Computed values

| compound | symmetry | case | functional | work function φ [eV] |
|---|---|---|---|---|
| tetragonal Zr2Al | No. 140 | (001)-oriented surface | r²SCAN | 4.40 |
| rhombohedral Zr6ON | No. 148 | (01-12)-oriented surface | r²SCAN | 3.61 |
| orthorhombic Y12Cu5In | No. 71 | (101)-oriented surface | r²SCAN | 3.53 |
| rhombohedral Hf3N | No. 167 | (11-23)-oriented surface | r2SCAN+rVV10 | 4.04 |